Computed values

We ran HSE on AgBGeO4 (I-4) and found that its calculated energy gap is 3.6 eV.

When Ba4PI5 (C2/m) is calculated with LDA (remark: doubtful), the electron band mass is 0.48 mₑ.

When Sc3As2S (Immm, no. 71) is calculated with HSE (remark: without LO-TO splitting), the highest Γ-point phonon frequency is 281 1/cm.

We ran HSE on SrCa2LiN (P4/mmm, no. 123) (at the lattice parameters of SrCa2AgN) and found that its calculated energy gap is 0.0 eV.

When AgZnSbO4 (I-4, no. 82) (at the lattice parameters of AgZnPO4) is calculated with PBEsol+U, the density of states N(E) averaged over approximately EF ± 0.2 eV is 0.220 states/eV per atom.

When CoSi2 (I4/mcm, no. 140) is calculated with r2SCAN+rVV10, the ΔHf is -0.2 eV atom⁻¹. When CoSi2 (Fm-3m) is measured, the formation enthalpy is -24.6 kcal/mol (298 K).

When TaWN2 (Cmc21) is calculated with AM05, the atomic volume is 10 Å3/atom.

When CdZnGe2Sb4 (I-4) is calculated with HSE (remark: doubtful: the gap is so narrow that the bands may be inverted), the directionally averaged hole effective mass (harmonic mean) is 0.044 mₑ.

We ran PET-OMat-S (machine-learned potential) on Ag2CdGeSe3Te (Cm) (+0.8% biaxial strain in the (010) plane) and found that its lowest zone-center optical phonon frequency (negative if imaginary) is 28.58 1/cm.

We ran GGA-PBEsol on Ta10PdPt (C2/m, no. 12) and found that its bulk modulus K is 220 GPa.

When K6Au2SeS3 (R3, no. 146) is calculated with PET-OMAD-S (machine-learned potential), the ΔHf is -1.0 eV atom⁻¹.

We ran LDA on TaSc2Ru3 (P4/mmm) (on the lattice of TaTi2Ru3) and found that its density of states N(E) averaged over approximately EF ± 0.2 eV is 0.293 states/eV per atom.

We ran vdW-DF-C09 on La4Se3S3 (Pmc21, no. 26) (remark: doubtful: it includes the strain energy of another functional's geometry) and found that its ΔHf is -2.3 eV atom⁻¹.

We ran GGA-PBEsol on moncheite (PtTe2) (-1% uniaxial strain parallel to [11-20]) (remark: doubtful: it relaxed to a cell whose proportions differ from the given one's by over 8%) and found that its density of states N(E) averaged over approximately EF ± 0.2 eV is 0.421 states/eV per atom, its average electron speed at the Fermi level is 5.801 10⁵ m/s, its strain energy is 0.973 meV per atom and its uniaxial stress σ (positive in tension) is -1.170 GPa.

When VMoC (P31m) is calculated with r²SCAN, the volumetric mass density is 7.575 g cm⁻³, the average nearest-neighbor distance is 2.046 angstrom, the cell length a is 5.104 angstrom, the c-axis length is 4.632 angstrom and the average V-site bond length (3 nearest neighbors) is 2.022 angstrom.

We ran HLE16 on Ca2AlGaTa2O10 (C2, no. 5) and found that its calculated energy gap is 3.7 eV.